{"formula": "orthorhombic Si₂H₆Cl₅SeTa", "sg": "Cmc2₁, No. 36", "xc": "HSE06+D3", "volume per atom [Å³/atom]": 21.2}
{"formula": "rhombohedral In₂YRbBr₆", "sg": "R3, No. 146", "case": "(101̄0)-plane biaxial strain: +1.6%", "xc": "DFT-r2SCAN", "E(ε) − E(0) [meV/atom]": 0.143, "average in-plane normal stress (+ tensile, − compressive) [GPa]": 0.050}
{"formula": "tetragonal NiBa₂Ge₂O₇", "sg": "P4̄2₁m, No. 113", "xc": "PET-OMat-S (machine-learned potential)", "lowest zone-centre optic mode frequency (negative when imaginary) [cm⁻¹]": 33.68}
{"formula": "cubic Ni₇Rh", "sg": "Fm3̄m, No. 225", "xc": "DFT (LDA)", "formation energy per atom [eV atom⁻¹]": 0.04}
{"formula": "ScHf2Fe9", "sg": "R-3m", "case": "-1.5% uniaxial strain along [0001]", "xc": "DFT-PBEsol", "mean transverse strain ε_trans [%]": 0.429}
{"formula": "zinc blende CdTe", "case": "[001]–[110] shear strain: +3%", "xc": "MS0", "computed bandgap energy [eV]": 0.87, "observed": "unstrained CdTe (zincblende, F-43m): band gap 1.43 eV (298 K)"}
{"formula": "TaTcIrGa", "sg": "P42/mmc", "xc": "DFT-HSE06", "computed bandgap energy [eV]": 0.00}
{"formula": "tetragonal ZnPd₂MgSr", "sg": "I4̄m2, No. 119", "xc": "TM", "formation energy per atom [eV atom⁻¹]": -0.43}